DFT results

Q: What does GGA-PBEsol give for MgHg2STeSe (Cm, monoclinic)?
A: The MgHg2STe2–MgHg2SSe2 mixing energy (P3m1 endmembers as reference) is 2.526 meV atom⁻¹.

Task: estimate the TASK result for the (100) surface of MgTe (P42/mnm) (7.8 Å film).
Answer: VBM depth below vacuum 6.28 eV

Task: estimate the HISS result for a 2D sheet of TaMoS3Se (Cm, monoclinic) (1 layer).
Answer: calculated bandgap 0.00 eV

Q: What does r²SCAN give for the (100) surface of In2AlSb3 (Pmmn, orthorhombic) (7.5 Å film)?
A: The N(E) within ~0.2 eV of E_F is 0.380 states/eV per atom.

Q: What does GGA-PBEsol give for a substitutional Fe impurity at the Pt site (next to 12 Pt) in Pt7Cu (Fm-3m, cubic) (1 in 28) (remark: doubtful)?
A: The total spin magnetic moment of the cell is 3.632 μB.

Task: estimate the PBEsol+DMFT result for Ti2MnFePt2Al2 (P-4m2, tetragonal).
Answer: long-time d-shell moment in the paramagnet (maximum over sites) 1.010 μB and max. d-shell μ_inst 1.861 μB

Task: estimate the r²SCAN result for the (11-20) surface of Ca2LaAg2Ge2 (R-3m, rhombohedral) (4.6 Å film).
Answer: surface formation energy 0.74 J m-2

Task: estimate the r²SCAN result for Ni5Pd3B4 (Cm, monoclinic).
Answer: average distance from Pd to its 3 nearest neighbors 2.184 Å and average distance from Ni to its 3 nearest neighbors 2.046 Å

Q: What does r2SCAN+D3(BJ) give for a sheet of TaSnS4 (P21/m) (1 layer)?
A: The work function φ is 5.72 eV.

Q: What does SOGGA give for La3Mo2WN6 (C2/m, monoclinic)?
A: The N(E) within ~0.4 eV of E_F is 0.334 states/eV per atom and the LaMoN2–LaWN2 mixing energy (P4/mmm endmembers as reference) is -2.846 meV atom⁻¹.

Q: What does r2SCAN+D4 give for the (11-20) surface of Cu2Al3 (P-3m1, trigonal) (8.2 Å film)?
A: The surface formation energy is 1.28 J m-2.

Task: estimate the PBEsol+DMFT result for a substitutional Mo impurity at the Al site in delafossite AgAlO2 (R-3m, rhombohedral) (1 in 7).
Answer: long-time d-shell moment in the paramagnet (maximum over sites) 2.741 μB and max. d-shell μ_inst 2.917 μB

Task: estimate the PET-MAD-S 1.6 (machine-learned potential) result for a neutral Al-on-Ge antisite in La3RhAl3Ge2 (P31m, trigonal) (27-atom cell, from the pure elements).
Answer: E_form 1.11 eV

Q: What does LDA give for a neutral Al-on-Pt antisite in CaPtPdAl2 (P4/nmm, tetragonal) (40-atom cell, from the pure elements) (remark: doubtful: it includes the strain energy of another functional's geometry)?
A: The E_form is 2.25 eV.

Q: What does HSE06+D3(BJ) give for a 2D sheet of ordered Hf0.25Zr0.75S2 (P2/m, monoclinic) (2 layers)?
A: The calculated bandgap is 1.94 eV.

Task: estimate the HSE result for Cu3Ag6Pd3Sn4 (Cm, monoclinic).
Answer: calculated bandgap 0.00 eV

Q: What does HSEsol give for the (010) surface of KTlO (C2/m) (5.4 Å film)?
A: The CBM depth below vacuum is 2.16 eV.

Task: estimate the N12 result for the (110) surface of MgHgTe2 (I-42d) (13.7 Å film).
Answer: calculated bandgap 1.29 eV

Task: estimate the OFR2 result for a neutral vacancy on the Pt sublattice in LaPtCu4 (F-43m, cubic) (24-atom cell, from the pure elements) (remark: doubtful: it includes the strain energy of another functional's geometry).
Answer: E_form 1.96 eV

Task: estimate the r²SCAN result for the (11-20) surface of AgMnSe2 (R3m) (5.5 Å film) (remark: not the ground state).
Answer: N(E) within ~0.2 eV of E_F 0.271 states/eV per atom, near-E_F spin polarization 100 % and maximum local spin moment 4.205 μB

Task: estimate the GGA-PBEsol result for the (110) surface of MgNb2Rh3 (P4/mmm) (6.2 Å film).
Answer: work function φ 4.54 eV

Task: estimate the r²SCAN result for a neutral vacancy on the Mo sublattice in TiMoAlN (P-3m1, trigonal) (32-atom cell).
Answer: N(E) within ~0.4 eV of E_F 0.411 states/eV per atom

Q: What does r²SCAN give for Sc4As2SeS (P2/m)?
A: The N(E) within ~0.4 eV of E_F is 0.388 states/eV per atom.

Task: estimate the HSE result for Co2In2SnBi (Cm, monoclinic).
Answer: calculated bandgap 0.00 eV